Calculated properties

PdTe2 (P-3m1) (biaxial ε_∥ = -0.8%, (0001) plane) was studied in DFT-PBEsol, where its lattice strain perpendicular to the (0001) planes equals 0.918 %.
ZnBeSeTe (R3m) (biaxial ε_∥ = -1%, (0001) plane) was studied in DFT-PBEsol, where its lattice strain perpendicular to the (0001) planes equals 0.574 %.
3R-InAgO2 (biaxial ε_∥ = +2.4%, (0001) plane) was studied in DFT-PBEsol, where its lattice strain perpendicular to the (0001) planes equals -1.366 %.
gray antimony (Sb) (biaxial ε_∥ = -1%, (0001) plane) was studied in DFT-PBEsol, where its lattice strain perpendicular to the (0001) planes equals 1.113 %.
ordered Mg0.5Zn0.5O (P-6m2) (biaxial ε_∥ = +1%, (0001) plane) was studied in DFT-PBEsol, where its lattice strain perpendicular to the (0001) planes equals -0.878 %.
Within DFT-r2SCAN, CaCN2 (R-3m) (-0.8% biaxial strain in the (0001) plane) is found to have a lattice strain perpendicular to the (0001) planes of 0.420 %.
hexagonal LaCl3 (biaxial ε_∥ = -4.5%, (0001) plane) was studied in DFT-PBEsol, where its lattice strain perpendicular to the (0001) planes equals 4.018 %.
α-AlF3 (biaxial ε_∥ = +1.5%, (0001) plane) was studied in DFT-PBEsol, where its lattice strain perpendicular to the (0001) planes equals -0.467 %.